{"formula": "amorphous SiO2 with 4.1 OH/nm²", "case": "reaction [C6H5O]* + Ru(tmm)(CO)3 → [C6H5O]Ru(tmm)(CO)2* + CO (Ru(tmm)(CO)3 = tricarbonyl(trimethylenemethane)ruthenium) at a full inhibitor layer of phenol (bound by phenol + OH* → C6H5O* + H2O; 4.1 per nm²), cell footprint 1.45 nm², gas pressure set to 10 Pa", "xc": "transition-state theory on ωB97M-V//r2SCAN+rVV10", "remark": "not checked against measurements; from a constrained structure, not a true saddle; one patch of a glass that a learned potential made; the slab has a lower form; with estimated vibrations", "Arrhenius activation energy referenced to the adsorbed state at 250 °C [eV]": 4.42, "decadic logarithm of the rate coefficient in s⁻¹ for reaction out of the adsorbed state at 250 °C": -30.7, "log10 of the probability of reaction per gas-surface collision at 250 °C": -43.1}